Calculated properties

DFT-HSE06 run on PuZn₂ (Fd-3m, cubic) finished: magnetic moment = 1.86 μB/atom